Crystal	System	Theory	Remark	Result
aqueous conversion of [Hf(H2O)8]⁴⁺ (square antiprismatic, singlet) to [Hf(H2O)9]⁴⁺ (tricapped trigonal prismatic, singlet)	balanced by liquid water	r2SCAN-D4/SMD//B3LYP-D4 with no outer waters	not checked against measurements	standard-state Gibbs free energy change (25 °C) 23.8 kJ mol⁻¹
wurtzite-type CoO(0001) surface with a bridging OH coverage of 5.7 nm⁻² (model of the native oxide of Co)	reaction O-H* + HfCl4 → O-HfCl3* + HCl at a full inhibitor layer of acetylacetone (enol) (bound by Hacac + OH* → C5H7O2* + H2O; 2.8 per nm²), 1.40 nm² cell	optB88-vdW//r2SCAN+rVV10	not checked against measurements; from a constrained structure, not a true saddle; the products lie above the transition state; this method nearly closes the oxide's gap	E$_{TS}$ − E(separated reactants) -1.53 eV; ΔE$_{TS}$, inhibited minus uninhibited surface, each at its best site 0.74 eV